We ran r²SCAN with HSE06 band edges on Zr incorporated on the Zn sublattice in Zn₄SeS₃ (P4̄3m, No. 215) (ordered alloy) (remark: less sure for a partly filled d or f shell; the host's gap may be too narrow) and found that its charge-state transition level (2+/+) referenced to the VBM is 1.63 eV, its charge-state transition level (2+/+) under the CBM is 1.40 eV, its charge-state transition level (+/0) referenced to the VBM is 2.52 eV and its charge-state transition level (+/0) under the CBM is 0.52 eV.